First-principles data

(010) Ti2Fe2Ru2AlSiH surface (Pmmm) by r²SCAN => surface energy 1.94 J/m2
TaMo5N9 (Cm), (012) surface by r²SCAN => surface energy 2.01 J/m2
(101) LiSrCaMg2AlN4 surface (C2/m) by r²SCAN => surface energy 1.05 J/m2
(0001) PdTeSe surface (P3m1) by r2SCAN+rVV10 => surface energy 0.38 J/m2
tungsten molybdenum carbide (W2Mo2C3) (Pmn21), (012) surface by r²SCAN => surface energy 3.12 J/m2
zinc indium niobium nitride (Zn2InNbN4) (Pmn21), (120) surface by r2SCAN+rVV10 => surface energy 1.37 J/m2
Ta-W compound TaW7 (P4/mmm), (100) surface by r²SCAN => surface energy 3.47 J/m2
Ba3GaO (Pm-3m), (210) surface by r²SCAN (remark: perhaps lowered by a distortion) => surface energy 0.46 J/m2
CsLuO2 (R-3m), (10-11) surface by r2SCAN+rVV10 => surface energy 0.67 J/m2
Th2SiC (R-3m), (01-15) surface by r2SCAN+rVV10 => surface energy 1.26 J/m2
PbVO3(OH) (Pc), (010) surface by r2SCAN+rVV10 => surface energy 0.29 J/m2
thallium neodymium tungsten oxide (Tl3Nd3WO12) (R3), (0001) surface by r²SCAN => surface energy 0.63 J/m2
(11-1) Zn2GaPN4 surface (Pm) by r²SCAN => surface energy 1.49 J/m2
tantalum molybdenum oxide (TaMo2O8) (Cm), (001) surface by r2SCAN+U+rVV10 (remark: may be polar) => surface energy 0.54 J/m2
(100) BeZnGe2As4 surface (P-42c) by r²SCAN => surface energy 0.99 J/m2
ZnBeGe2N4 (I-4), (102) surface by r²SCAN => surface energy 2.15 J/m2
Nb-Zn-Al compound Nb10ZnAl4 (P42/mnm), (100) surface by r²SCAN => surface energy 2.42 J/m2
(310) Al2BN3 surface (Cmc21) by r²SCAN => surface energy 2.00 J/m2
orthorhombic CoTe2 (Pnnm), (010) surface by r²SCAN => surface energy 0.45 J/m2
(0001) Ni9BC4N surface (P3m1) by r²SCAN => surface energy 0.06 J/m2
Cr-Al compound Cr2Al (I4/mmm), (105) surface by r²SCAN => surface energy 2.28 J/m2
Sc-V-Ru compound ScVRu2 (Fm-3m), (100) surface by r²SCAN => surface energy 2.52 J/m2
(10-3) ThGeSe3 surface (P21/m) by r2SCAN+D4 => surface energy 0.24 J/m2
(20-3) Sn2GeO6 surface (P21/c) by r2SCAN+rVV10 => surface energy 1.71 J/m2
Pt7Si2Bi (I4/mmm), (001) surface by r²SCAN => surface energy 0.99 J/m2
(0001) Sb4Te7 surface (R-3m) by r2SCAN+D4 => surface energy 0.16 J/m2
copper iron sulfide (CuFeS2) (I-42d), (103) surface by r²SCAN => surface energy 0.79 J/m2
(01-1) Te7O6F30 surface (P-1) by r2SCAN+rVV10 => surface energy 0.14 J/m2
Mo2ReAl (Fm-3m), (111) surface by r²SCAN => surface energy 2.66 J/m2
(101) ordered Cs1.5Li0.5Ge2O5 surface (P-421m) by r²SCAN => surface energy 0.55 J/m2
(2-10) Ca5YWO7F5 surface (P1) by r2SCAN+rVV10 => surface energy 0.94 J/m2
calcium lutetium oxide (CaLu2O4) (Pnma), (100) surface by r²SCAN => surface energy 1.21 J/m2